Relaxed structures from a DFT study of these cases:
- an N dangling bond (backed by two Si and one Ga) with added F near the interface of Si3N4 on the polar faces of GaN
- an N dangling bond (backed by two Si and one Ga) near the interface of Si3N4 on the polar faces of GaN

They can include metastable forms and reference structures, such as a clean host or a free molecule. Learned potentials proposed many of the starting structures, and made any amorphous part.

A periodic cell (FGa75H20N146Si50, charge -1, net moment 1 μB), relaxed in r2SCAN:
292
Lattice="11.4786 0 0 -0.4415 11.4701 0 -0.2932 -0.2245 23.9293" pbc="T T T"
H 7.248 10.302 0.021
N 10.153 1.229 0.449
N 0.024 6.627 0.545
N 9.172 4.4 0.687
N 1.682 0.431 0.839
N 6.987 1.964 0.792
N 3.832 2.711 0.839
N 0.754 3.565 0.84
N 6.123 4.978 0.761
N 2.163 8.857 0.827
N 10.534 9.635 0.78
N 4.297 11.09 0.782
N 3.053 5.776 0.858
N 8.296 7.355 0.926
N 5.259 8.078 0.89
N 7.412 10.404 1.011
Ga 8.731 2.497 1.255
Ga 10.128 7.84 1.347
Ga 9.227 10.971 1.319
Ga 6.523 0.273 1.448
Ga 0.398 1.677 1.361
Ga 5.686 3.169 1.409
Ga 10.941 4.874 1.419
Ga 4.747 6.262 1.413
Ga 1.779 7.029 1.36
Ga 0.837 10.182 1.386
Ga 3.367 0.899 1.458
Ga 2.578 4.086 1.464
Ga 7.837 5.56 1.458
Ga 3.912 9.338 1.494
Ga 6.992 8.616 1.558
N 0.356 1.743 3.334
N 8.793 2.506 3.267
N 10.964 4.835 3.336
N 1.693 7.094 3.343
N 10.103 7.85 3.305
N 9.219 10.94 3.294
N 6.531 0.2 3.4
N 3.474 0.949 3.405
N 5.654 3.262 3.368
N 2.571 4.006 3.405
N 7.871 5.552 3.376
N 4.814 6.322 3.381
N 3.909 9.367 3.41
N 0.815 10.126 3.358
N 6.998 8.617 3.46
Ga 1.682 0.453 3.992
Ga 10.091 1.24 3.991
Ga 7.012 1.998 3.968
Ga 3.901 2.736 4.029
Ga 0.803 3.512 3.997
Ga 9.207 4.269 3.982
Ga 6.099 5.033 4.022
Ga 3.023 5.813 3.984
Ga -0.052 6.606 4.01
Ga 8.347 7.338 4.015
Ga 2.122 8.865 4.023
Ga 10.53 9.65 3.976
Ga 7.455 10.431 4.009
Ga 5.228 8.088 4.064
Ga 4.345 11.16 4.063
N 10.097 1.231 5.946
N 7.012 1.991 5.936
N 0.814 3.517 5.947
N 9.214 4.278 5.927
N 3.025 5.817 5.944
N -0.06 6.59 5.948
N 8.339 7.349 5.949
N 10.53 9.653 5.928
N 1.695 0.464 5.958
N 3.908 2.747 5.975
N 6.114 5.039 5.96
N 5.228 8.105 5.995
N 2.135 8.883 5.966
N 7.457 10.421 5.955
N 4.35 11.164 6.003
Ga 6.568 0.211 6.616
Ga 3.454 0.971 6.629
Ga 0.382 1.737 6.625
Ga 8.772 2.495 6.596
Ga 5.678 3.25 6.598
Ga 2.584 4.033 6.595
Ga 10.98 4.799 6.581
Ga 7.886 5.559 6.565
Ga 4.786 6.309 6.608
Ga 1.714 7.096 6.6
Ga 10.103 7.88 6.593
Ga 7.008 8.635 6.588
Ga 3.894 9.379 6.629
Ga 0.811 10.157 6.623
Ga 9.219 10.921 6.613
N 8.776 2.498 8.543
N 5.676 3.247 8.545
N 2.596 4.037 8.544
N 10.993 4.806 8.519
N 7.883 5.57 8.495
N 1.722 7.106 8.538
N 10.107 7.898 8.524
N 7.004 8.643 8.526
N 6.564 0.199 8.575
N 3.467 0.976 8.583
N 0.401 1.741 8.585
N 4.795 6.305 8.55
N 3.893 9.371 8.568
N 0.821 10.161 8.578
N 9.224 10.924 8.554
Ga 9.214 4.308 9.129
Ga -0.053 6.61 9.138
Ga 8.338 7.36 9.123
Ga 10.108 1.223 9.231
Ga 7.008 1.991 9.194
Ga 3.906 2.767 9.218
Ga 0.842 3.539 9.214
Ga 6.135 5.03 9.163
Ga 3.016 5.819 9.207
Ga 5.242 8.1 9.157
Ga 7.479 10.408 9.231
Ga 4.34 11.149 9.196
Ga 1.715 0.452 9.278
Ga 2.124 8.882 9.255
Ga 10.54 9.675 9.275
N 9.205 4.35 11.046
N 8.334 7.375 11.033
N 6.144 5 11.109
N 3.012 5.829 11.149
N -0.055 6.637 11.053
N 5.247 8.069 11.09
N 1.753 0.457 11.243
N 10.114 1.252 11.161
N 7.01 1.986 11.156
N 3.908 2.78 11.183
N 0.849 3.586 11.165
N 2.125 8.874 11.208
N 10.537 9.691 11.212
N 7.485 10.411 11.183
N 4.319 11.107 11.154
Ga 10.97 4.874 11.649
Ga 6.557 0.178 11.713
Ga 8.809 2.561 11.697
Ga 7.879 5.629 11.719
Ga 4.803 6.27 11.707
Ga 10.092 7.902 11.71
Ga 7.015 8.616 11.707
Ga 3.507 0.981 11.8
Ga 0.399 1.757 11.838
Ga 5.686 3.239 11.789
Ga 1.668 7.083 11.824
Ga 3.912 9.286 11.773
Ga 2.586 4.079 11.918
Ga 0.826 10.164 12.077
Ga 9.26 11.013 12.073
F -0.453 11.174 13.211
H 0.505 1.985 13.341
H 3.896 1.209 13.504
N 8.925 2.966 13.544
N 6.073 0.062 13.553
N 10.787 5.191 13.588
N 8.077 5.789 13.635
N 4.995 6.101 13.605
N 10.004 7.813 13.617
N 6.98 8.288 13.601
N 8.866 0.071 13.817
N 2.912 4.264 13.806
N 1.407 7.105 13.753
N 4.068 8.668 13.765
N 5.53 3.154 13.856
H -0.032 4.523 14.016
N 1.614 9.782 14.012
H 6.498 3.352 14.13
Si 9.134 4.575 14.088
Si 8.41 7.433 14.148
Si 5.498 7.6 14.202
H 4.239 9.593 14.183
Si 4.522 4.648 14.346
Si -0.22 6.828 14.264
Si 5.329 1.309 14.521
H 0.407 2.689 14.462
Si 2.383 8.317 14.508
Si 8.83 1.631 14.593
Si 6.96 11.134 14.588
N 7.138 1.352 15.199
N 0.506 3.398 15.206
Si 0.799 10.572 15.215
Si 2.134 3.883 15.276
N 1.419 0.785 15.501
N 3.326 2.678 15.835
N 9.168 4.335 15.758
N 10.619 10.554 15.762
N 4.558 0.392 15.91
N 10.007 1.809 15.894
N 5.692 7.619 15.917
N 8.469 7.865 15.861
N 6.534 10.155 15.904
N -0.398 6.779 16.022
N 4.668 4.793 16.082
Si 10.552 3.426 16.186
N 2.801 8.003 16.196
Si -0.219 0.732 16.257
Si 2.909 1.125 16.292
H 9.047 5.143 16.355
N 1.931 5.229 16.416
Si 7.03 8.581 16.434
Si 9.806 7.597 16.906
Si 4.372 7.893 16.916
N 1.309 10.052 16.914
Si 5.225 10.832 16.9
H 6.367 2.017 17.044
Si 4.489 3.298 16.963
Si 3.428 5.367 17.209
Si 0.471 5.722 17.157
Si -0.333 10.185 17.348
N 11.025 4.184 17.627
Si 2.504 9.151 17.601
N 4.248 9.538 17.555
N 5.652 2.321 17.704
H 6.794 6.037 17.838
N 2.526 1.336 17.944
N -0.176 0.313 18.026
N 10.335 8.89 17.987
N 9.382 6.438 18.094
N 4.067 6.659 18.113
N 6.837 0.103 18.156
N 3.473 3.967 18.195
N 7.081 8.757 18.151
H 1.922 0.628 18.335
N 0.594 6.71 18.602
H 8.699 2.126 18.705
Si 7.913 5.983 18.79
Si 2.635 2.711 18.941
Si 7.358 10.346 18.877
Si 5.896 1.249 19.14
Si 10.036 3.868 19.063
N 9.607 2.189 19.157
N 8.331 4.416 19.335
N 2.093 8.827 19.348
Si 10.339 0.668 19.43
Si 10.549 6.499 19.378
N 8.957 10.651 19.527
Si 6.488 8.114 19.715
Si 10.098 9.278 19.666
Si 4.264 6.257 19.832
Si 1.593 7.246 19.945
N 4.959 -0.08 19.951
N 1.268 3.011 19.977
N 3.78 2.286 20.129
N 10.899 4.962 20.091
N 5.413 4.883 20.174
N 7.482 6.848 20.248
N 2.554 5.839 20.282
N 9.887 7.751 20.341
N 4.883 7.907 20.278
N 6.619 9.744 20.315
N 6.377 2.457 20.354
Si 7.094 4.024 20.432
N 2.123 0.3 20.524
Si 1.099 4.639 20.617
N -0.043 9.87 20.627
Si 1.702 10.043 20.591
Si 3.756 0.725 20.797
Si 4.875 3.348 20.751
Si 4.765 9.72 20.805
Si 1.111 1.58 21.064
H -0.398 10.687 21.139
N 10.972 0.917 21.153
Si 8.674 7.355 21.477
H 0.159 8.218 21.53
N 0.696 7.351 21.573
N 3.126 9.861 21.684
Si 7.244 10.083 21.914
N 8.348 0.272 22.16
N 7.35 4.282 22.173
N 0.758 4.818 22.329
N 8.181 8.731 22.325
N 4.506 3.622 22.413
N 9.528 6.014 22.375
N 5.517 10.136 22.406
H 7.552 0.805 22.532
N 4.066 0.927 22.474
Si 9.791 1.247 22.506
N 1.662 2.289 22.545
N 10.108 3.023 22.528
H 5.485 6.107 22.561
Si -0.178 6.227 22.652
Si 8.955 4.383 22.839
Si 5.775 4.709 22.94
Si 3.416 2.394 23.047
Si 0.368 3.341 23.048
Si 4.04 10.817 22.96
H 1.929 8.633 23.735
H 10.173 9.397 23.688
H 7.948 7.288 23.845
H 5.004 7.912 23.8

A periodic cell (FGa75H20N146Si50, net moment 2 μB), relaxed in r2SCAN:
292
Lattice="11.4786 0 0 -0.4415 11.4701 0 -0.2932 -0.2245 23.9293" pbc="T T T"
H 7.255 10.305 0.026
N 10.159 1.231 0.448
N 0.032 6.63 0.548
N 9.181 4.405 0.689
N 1.688 0.434 0.846
N 6.993 1.968 0.8
N 3.836 2.714 0.842
N 0.76 3.567 0.841
N 6.128 4.981 0.764
N 2.17 8.859 0.833
N 10.542 9.638 0.784
N 4.302 11.093 0.789
N 3.058 5.779 0.865
N 8.304 7.359 0.928
N 5.266 8.082 0.896
N 7.42 10.407 1.016
Ga 8.738 2.501 1.252
Ga 10.136 7.843 1.347
Ga 9.235 10.975 1.32
Ga 6.529 0.276 1.448
Ga 0.404 1.68 1.361
Ga 5.69 3.173 1.409
Ga 10.95 4.878 1.419
Ga 4.753 6.265 1.414
Ga 1.785 7.032 1.365
Ga 0.845 10.185 1.388
Ga 3.374 0.903 1.461
Ga 2.583 4.089 1.465
Ga 7.844 5.564 1.456
Ga 3.919 9.34 1.498
Ga 6.999 8.618 1.56
N 0.364 1.747 3.339
N 8.802 2.511 3.27
N 10.973 4.84 3.339
N 10.112 7.854 3.309
N 9.227 10.944 3.299
N 6.538 0.202 3.402
N 3.481 0.954 3.41
N 5.658 3.266 3.37
N 2.577 4.009 3.408
N 7.879 5.557 3.377
N 4.819 6.324 3.384
N 1.7 7.098 3.352
N 3.915 9.371 3.417
N 0.823 10.129 3.363
N 7.007 8.62 3.464
Ga 1.69 0.456 3.991
Ga 10.099 1.244 3.99
Ga 7.017 2.002 3.958
Ga 3.906 2.74 4.032
Ga 0.81 3.517 3.996
Ga 9.216 4.276 3.977
Ga 6.107 5.037 4.018
Ga 3.03 5.814 3.984
Ga -0.045 6.611 4.014
Ga 8.358 7.343 4.013
Ga 2.128 8.869 4.026
Ga 10.539 9.654 3.975
Ga 7.463 10.435 4.006
Ga 5.234 8.09 4.06
Ga 4.351 11.164 4.06
N 7.016 1.997 5.929
N 9.226 4.29 5.927
N 3.031 5.815 5.949
N 10.543 9.659 5.934
N 1.706 0.466 5.965
N 10.108 1.236 5.953
N 3.912 2.75 5.984
N 0.822 3.523 5.951
N 6.124 5.043 5.959
N -0.055 6.597 5.96
N 8.355 7.357 5.953
N 5.234 8.106 5.994
N 2.142 8.887 5.976
N 7.465 10.425 5.958
N 4.355 11.169 6.006
Ga 6.573 0.219 6.601
Ga 3.462 0.973 6.634
Ga 0.399 1.744 6.616
Ga 8.774 2.508 6.572
Ga 5.684 3.255 6.591
Ga 2.589 4.034 6.602
Ga 10.992 4.803 6.584
Ga 7.894 5.567 6.557
Ga 4.793 6.309 6.6
Ga 1.722 7.097 6.597
Ga 10.114 7.891 6.599
Ga 7.014 8.634 6.573
Ga 3.905 9.383 6.62
Ga 0.821 10.163 6.626
Ga 9.23 10.922 6.604
N 8.774 2.521 8.519
N 5.682 3.251 8.544
N 11.012 4.811 8.533
N 7.891 5.585 8.492
N 4.799 6.299 8.546
N 1.731 7.105 8.539
N 10.123 7.924 8.548
N 7.007 8.638 8.514
N 6.568 0.207 8.567
N 3.474 0.974 8.601
N 0.423 1.745 8.585
N 2.598 4.03 8.563
N 3.906 9.374 8.564
N 0.835 10.167 8.601
N 9.236 10.927 8.561
Ga 9.222 4.325 9.111
Ga -0.043 6.621 9.142
Ga 8.35 7.371 9.119
Ga 5.247 8.091 9.14
Ga 10.111 1.256 9.159
Ga 7.016 1.998 9.177
Ga 3.919 2.766 9.225
Ga 0.848 3.534 9.236
Ga 6.145 5.032 9.156
Ga 3.025 5.815 9.202
Ga 2.147 8.873 9.232
Ga 7.47 10.402 9.179
Ga 4.35 11.148 9.195
Ga 1.728 0.459 9.293
Ga 10.561 9.697 9.289
N 9.216 4.377 11.026
N 8.358 7.399 11.03
N 10.107 1.298 11.075
N 7.024 1.983 11.145
N 6.158 4.995 11.107
N 3.011 5.814 11.147
N -0.053 6.665 11.06
N 5.248 8.047 11.071
N 7.472 10.391 11.14
N 3.924 2.769 11.194
N 0.843 3.556 11.229
N 2.157 8.85 11.189
N 4.335 11.095 11.165
N 1.76 0.45 11.3
N 10.576 9.773 11.322
Ga 6.563 0.177 11.686
Ga 8.811 2.601 11.671
Ga 10.969 4.896 11.651
Ga 7.887 5.646 11.712
Ga 4.807 6.249 11.707
Ga 7 8.589 11.704
Ga 3.542 0.978 11.842
Ga 0.369 1.746 11.841
Ga 5.704 3.234 11.794
Ga 1.679 7.064 11.823
Ga 10.093 7.928 11.752
Ga 3.942 9.268 11.767
Ga 9.169 11.066 11.843
Ga 2.607 4.069 11.927
Ga 0.941 10.117 12.034
H 0.193 1.562 13.373
H 4.034 1.117 13.482
N 8.916 3.056 13.51
N 6.303 0.008 13.565
N 8.951 0.357 13.598
N 10.799 5.214 13.586
N 8.067 5.8 13.62
N 4.967 6.054 13.603
N 9.982 7.806 13.642
N 6.907 8.19 13.559
N 1.392 7.128 13.743
N 2.935 4.225 13.803
N 4.041 8.656 13.756
N 5.593 3.106 13.886
H -0.023 4.538 14.007
N 1.569 9.82 13.973
H 6.556 3.366 14.126
Si 9.149 4.635 14.082
Si 8.37 7.433 14.16
Si 5.459 7.552 14.204
H 4.253 9.562 14.196
Si -0.229 6.841 14.273
Si 4.541 4.602 14.363
H 0.42 2.662 14.451
Si 2.363 8.33 14.495
F 8.436 9.873 14.533
Si 5.523 1.25 14.553
Si 8.863 1.79 14.612
Si 7.214 10.977 14.618
N 7.281 1.289 15.209
N 0.526 3.396 15.155
Si 2.153 3.883 15.274
Si 0.869 10.593 15.262
N 1.491 0.807 15.485
N 9.187 4.343 15.745
N 10.662 10.632 15.686
N 4.626 0.409 15.89
N 10.058 1.842 15.876
N 3.348 2.71 15.851
N 5.649 7.605 15.915
N 8.404 7.743 15.896
N 6.506 10.133 15.943
N -0.4 6.778 16.023
N 4.694 4.801 16.093
Si 10.588 3.461 16.175
N 2.77 8.029 16.183
Si -0.155 0.783 16.252
Si 2.981 1.153 16.279
H 9.008 5.116 16.373
N 1.94 5.235 16.401
Si 6.995 8.546 16.456
Si 9.776 7.56 16.904
Si 4.34 7.904 16.913
N 1.279 10.038 16.915
Si 5.239 10.822 16.917
Si 4.516 3.313 16.981
H 6.405 2.032 17.078
Si 3.433 5.367 17.209
Si 0.487 5.741 17.158
Si -0.386 10.193 17.297
N 11.056 4.193 17.619
Si 2.484 9.155 17.617
N 4.218 9.55 17.553
N 5.67 2.327 17.718
N 2.576 1.323 17.931
H 6.799 6.03 17.855
N 10.285 8.902 17.939
N -0.183 0.318 17.992
N 9.392 6.415 18.109
N 4.04 6.672 18.112
N 6.835 0.1 18.17
N 3.48 3.973 18.202
N 7.064 8.736 18.169
H 2.021 0.585 18.338
N 0.597 6.73 18.598
H 8.686 2.139 18.747
Si 7.917 5.977 18.809
Si 2.655 2.703 18.941
Si 7.353 10.335 18.881
N 9.623 2.196 19.134
Si 10.048 3.873 19.058
Si 5.896 1.246 19.16
N 8.341 4.409 19.344
Si 10.341 0.671 19.417
Si 10.56 6.497 19.386
N 2.092 8.831 19.351
N 8.96 10.655 19.508
Si 10.096 9.281 19.642
Si 6.489 8.103 19.736
Si 4.262 6.256 19.834
N 4.964 -0.088 19.961
N 1.285 3.007 19.971
Si 1.596 7.249 19.951
N 3.803 2.276 20.122
N 10.919 4.96 20.085
N 5.416 4.882 20.17
N 2.553 5.838 20.284
N 7.489 6.842 20.266
N 9.891 7.758 20.328
N 4.88 7.901 20.286
N 6.625 9.737 20.326
N 6.389 2.455 20.367
Si 7.103 4.02 20.443
N 2.129 0.302 20.518
Si 1.114 4.635 20.619
N -0.044 9.877 20.598
Si 1.701 10.047 20.593
Si 3.762 0.719 20.805
Si 4.883 3.348 20.756
Si 4.767 9.716 20.814
N 10.974 0.92 21.141
Si 1.115 1.581 21.061
H -0.406 10.691 21.113
Si 8.687 7.361 21.48
H 0.152 8.219 21.525
N 0.696 7.356 21.569
N 3.125 9.863 21.689
Si 7.25 10.082 21.923
N 8.353 0.275 22.157
N 7.356 4.286 22.18
N 0.767 4.819 22.329
N 8.196 8.736 22.331
N 4.508 3.623 22.415
N 9.541 6.017 22.372
N 5.519 10.132 22.415
H 7.554 0.813 22.513
N 4.068 0.927 22.48
Si 9.795 1.249 22.503
N 1.665 2.288 22.543
N 10.114 3.024 22.526
H 5.485 6.109 22.561
Si -0.168 6.228 22.655
Si 8.963 4.387 22.84
Si 5.779 4.713 22.943
Si 0.373 3.342 23.049
Si 4.043 10.817 22.968
Si 3.419 2.395 23.051
H 1.936 8.635 23.741
H 10.18 9.401 23.692
H 7.956 7.295 23.847
H 5.011 7.916 23.805

A periodic cell (FGa75H20N146Si50, net moment 2 μB), relaxed in r2SCAN:
292
Lattice="11.4786 0 0 -0.4415 11.4701 0 -0.2932 -0.2245 23.9293" pbc="T T T"
H 7.249 10.295 0.024
N 10.153 1.229 0.448
N 0.024 6.628 0.547
N 9.172 4.401 0.689
N 1.682 0.432 0.838
N 6.985 1.964 0.792
N 3.831 2.712 0.841
N 0.754 3.565 0.841
N 6.122 4.977 0.764
N 2.163 8.857 0.83
N 10.534 9.635 0.782
N 4.295 11.092 0.783
N 3.052 5.775 0.86
N 8.296 7.355 0.929
N 5.259 8.079 0.893
N 7.412 10.403 1.013
Ga 8.729 2.497 1.257
Ga 10.127 7.84 1.349
Ga 9.228 10.97 1.32
Ga 6.524 0.273 1.449
Ga 0.398 1.676 1.362
Ga 5.686 3.168 1.413
Ga 10.941 4.873 1.422
Ga 4.745 6.262 1.416
Ga 1.78 7.029 1.363
Ga 0.838 10.182 1.387
Ga 3.366 0.9 1.462
Ga 2.577 4.087 1.467
Ga 7.836 5.56 1.461
Ga 3.912 9.338 1.495
Ga 6.992 8.615 1.562
N 0.356 1.742 3.336
N 8.792 2.505 3.269
N 10.964 4.833 3.339
N 1.693 7.093 3.346
N 10.103 7.848 3.308
N 9.219 10.939 3.296
N 6.531 0.199 3.401
N 3.474 0.949 3.408
N 5.654 3.261 3.371
N 2.571 4.005 3.408
N 7.87 5.55 3.379
N 4.813 6.32 3.385
N 3.909 9.367 3.413
N 0.815 10.125 3.36
N 6.998 8.615 3.463
Ga 1.681 0.452 3.991
Ga 10.091 1.239 3.99
Ga 7.012 1.996 3.967
Ga 3.901 2.735 4.03
Ga 0.802 3.511 3.997
Ga 9.207 4.268 3.982
Ga 6.099 5.032 4.023
Ga 3.023 5.811 3.985
Ga -0.051 6.605 4.011
Ga 8.348 7.337 4.015
Ga 2.122 8.864 4.022
Ga 10.53 9.649 3.975
Ga 7.455 10.429 4.008
Ga 5.227 8.086 4.064
Ga 4.345 11.158 4.062
N 10.098 1.229 5.947
N 7.012 1.989 5.939
N 9.214 4.276 5.93
N 3.025 5.814 5.949
N 10.531 9.651 5.929
N 1.695 0.462 5.96
N 3.908 2.745 5.98
N 0.814 3.515 5.951
N 6.114 5.036 5.964
N -0.06 6.588 5.952
N 8.34 7.346 5.952
N 5.228 8.102 5.998
N 2.135 8.88 5.969
N 7.457 10.418 5.956
N 4.35 11.162 6.006
Ga 6.569 0.208 6.611
Ga 3.454 0.968 6.625
Ga 0.382 1.734 6.621
Ga 8.773 2.492 6.593
Ga 5.679 3.247 6.595
Ga 2.583 4.031 6.593
Ga 10.98 4.796 6.578
Ga 7.886 5.556 6.562
Ga 4.787 6.307 6.606
Ga 1.713 7.093 6.598
Ga 10.103 7.878 6.59
Ga 7.008 8.632 6.584
Ga 3.895 9.376 6.624
Ga 0.811 10.154 6.619
Ga 9.22 10.919 6.608
N 8.777 2.495 8.545
N 10.993 4.802 8.522
N 7.882 5.566 8.498
N 1.722 7.101 8.542
N 10.108 7.894 8.525
N 7.004 8.638 8.526
N 6.566 0.195 8.575
N 3.467 0.972 8.585
N 0.401 1.737 8.586
N 5.677 3.244 8.55
N 2.596 4.032 8.55
N 4.795 6.301 8.556
N 3.893 9.366 8.569
N 0.821 10.157 8.579
N 9.226 10.922 8.552
Ga 9.213 4.304 9.123
Ga -0.054 6.607 9.133
Ga 8.339 7.357 9.117
Ga 10.109 1.219 9.227
Ga 7.01 1.986 9.187
Ga 3.907 2.761 9.207
Ga 0.837 3.534 9.207
Ga 6.136 5.027 9.158
Ga 3.018 5.815 9.199
Ga 5.244 8.097 9.151
Ga 2.124 8.878 9.245
Ga 7.481 10.403 9.219
Ga 4.342 11.144 9.184
Ga 1.714 0.449 9.27
Ga 10.539 9.672 9.266
N 9.204 4.346 11.045
N 8.335 7.371 11.032
N 6.145 4.997 11.114
N -0.055 6.633 11.055
N 5.248 8.063 11.091
N 4.321 11.099 11.148
N 1.755 0.453 11.242
N 10.116 1.248 11.163
N 7.01 1.979 11.156
N 3.91 2.774 11.192
N 0.847 3.58 11.168
N 3.015 5.821 11.16
N 2.124 8.867 11.208
N 10.535 9.688 11.21
N 7.491 10.404 11.175
Ga 10.965 4.871 11.643
Ga 6.562 0.167 11.696
Ga 8.81 2.557 11.692
Ga 7.883 5.627 11.712
Ga 4.81 6.268 11.7
Ga 10.09 7.9 11.703
Ga 7.017 8.613 11.698
Ga 3.512 0.966 11.786
Ga 0.398 1.748 11.841
Ga 5.694 3.235 11.777
Ga 1.666 7.08 11.809
Ga 3.912 9.281 11.762
Ga 2.588 4.065 11.874
Ga 0.819 10.158 12.056
Ga 9.258 11.006 12.059
F -0.425 11.164 13.22
H 0.508 1.99 13.345
N 6.09 0.031 13.537
H 3.929 1.204 13.498
N 8.915 2.964 13.543
N 10.775 5.187 13.587
N 8.066 5.791 13.636
N 4.985 6.102 13.613
N 10.007 7.806 13.615
N 6.979 8.291 13.599
N 8.883 0.061 13.813
N 2.926 4.274 13.839
N 1.422 7.067 13.759
N 4.065 8.662 13.767
N 5.536 3.151 13.873
H -0.052 4.512 14.012
N 1.59 9.733 14.014
H 6.512 3.344 14.124
Si 9.12 4.572 14.089
Si 8.409 7.435 14.15
Si 5.5 7.612 14.207
H 4.234 9.59 14.179
Si -0.233 6.815 14.271
Si 4.579 4.651 14.38
Si 5.371 1.284 14.501
H 0.413 2.701 14.464
Si 2.397 8.299 14.522
Si 8.836 1.622 14.585
Si 6.978 11.111 14.576
N 7.146 1.335 15.181
N 0.49 3.413 15.21
Si 0.782 10.556 15.208
Si 2.092 3.924 15.333
N 1.422 0.774 15.481
N 3.281 2.727 15.835
N 9.151 4.337 15.76
N 10.61 10.557 15.765
N 4.561 0.422 15.889
N 10.008 1.811 15.888
N 5.694 7.621 15.92
N 8.469 7.869 15.861
N 6.535 10.155 15.903
N -0.403 6.782 16.024
N 4.685 4.805 16.102
Si 10.532 3.432 16.196
N 2.807 7.993 16.203
Si -0.222 0.732 16.255
Si 2.909 1.131 16.26
H 9.026 5.145 16.354
N 1.929 5.26 16.436
Si 7.031 8.583 16.442
Si 9.802 7.603 16.913
Si 4.38 7.905 16.925
N 1.304 10.044 16.904
Si 5.232 10.847 16.898
H 6.371 2.027 17.047
Si 4.497 3.313 16.973
Si 3.433 5.388 17.229
Si 0.454 5.736 17.175
Si -0.335 10.188 17.352
N 4.239 9.556 17.536
N 11.021 4.192 17.628
Si 2.498 9.157 17.606
N 5.643 2.32 17.696
H 6.798 6.041 17.838
N 2.528 1.353 17.914
N -0.165 0.322 18.023
N 10.33 8.896 17.988
N 9.383 6.442 18.099
N 4.078 6.673 18.124
N 6.83 0.112 18.152
N 3.466 3.969 18.186
N 7.075 8.763 18.154
H 1.871 0.667 18.267
N 0.588 6.722 18.608
H 8.676 2.135 18.759
Si 7.912 5.987 18.796
Si 2.636 2.71 18.944
Si 7.355 10.355 18.879
Si 5.883 1.252 19.149
N 9.612 2.196 19.148
Si 10.033 3.875 19.07
N 8.332 4.42 19.338
N 2.094 8.833 19.345
Si 10.341 0.675 19.431
Si 10.545 6.506 19.391
N 8.957 10.662 19.517
Si 6.491 8.121 19.725
Si 10.094 9.285 19.67
Si 4.27 6.267 19.849
N 4.958 -0.083 19.948
N 1.276 3.015 19.976
Si 1.592 7.252 19.951
N 3.802 2.279 20.103
N 10.903 4.966 20.091
N 5.411 4.885 20.168
N 6.383 2.462 20.349
N 2.556 5.844 20.276
N 7.48 6.852 20.251
N 9.881 7.76 20.346
N 4.884 7.916 20.285
N 6.621 9.753 20.317
Si 7.097 4.028 20.439
N 2.123 0.309 20.507
Si 1.1 4.642 20.623
N -0.043 9.877 20.621
Si 1.701 10.052 20.588
Si 3.756 0.723 20.796
Si 4.878 3.349 20.753
Si 4.764 9.725 20.811
Si 1.11 1.582 21.066
H -0.398 10.693 21.138
N 10.972 0.92 21.151
Si 8.671 7.36 21.486
H 0.159 8.222 21.531
N 0.695 7.354 21.571
N 3.122 9.872 21.68
Si 7.242 10.091 21.92
N 8.347 0.279 22.158
N 7.348 4.285 22.175
N 0.76 4.821 22.33
N 8.176 8.737 22.327
N 4.502 3.623 22.41
N 9.528 6.016 22.375
N 5.514 10.142 22.407
H 7.552 0.812 22.535
N 4.064 0.932 22.47
Si 9.79 1.25 22.512
N 1.662 2.292 22.543
N 10.109 3.026 22.526
H 5.48 6.106 22.56
Si -0.178 6.229 22.658
Si 8.955 4.385 22.843
Si 5.772 4.71 22.945
Si 4.037 10.823 22.965
Si 3.414 2.396 23.052
Si 0.368 3.344 23.051
H 1.929 8.632 23.737
H 10.174 9.397 23.69
H 7.945 7.285 23.849
H 5.004 7.911 23.803
